Calculated properties

Calculations on MnSiN2 (space group Pna2_1) with r²SCAN yield an elastic constant C11 of 315 GPa, an elastic constant C12 of 130 GPa, an elastic constant C13 of 106 GPa, an elastic constant C22 of 319 GPa, an elastic constant C23 of 134 GPa and an elastic constant C33 of 364 GPa.
With r²SCAN+U, we obtain for SnVF4 (space group C2/c) a K/G of 2.71, a speed of longitudinal sound waves of 4.33 km/s, a S-wave velocity V_S of 2.15 km/s, an average speed of sound of 2.42 km/s, a Debye temperature of 294 K and a minimum lattice thermal conductivity of 0.80 W/m·K.
With r²SCAN+rVV10, we obtain for Ga2Se3 (space group P6_122) an E_form of -0.66 eV atom⁻¹. Measurements on Ga2Se3 (phase not stated) find a formation enthalpy of -406 kJ/mol, or -0.841 eV/atom (298 K, emf cell).
Calculations on Ti5InBi2 (space group I4/mcm) with r²SCAN yield an In–In nearest-neighbor distance of 2.71 Å, a Ti–Ti nearest-neighbor distance of 2.71 Å and a distance between the nearest titanium and bismuth atoms of 2.83 Å.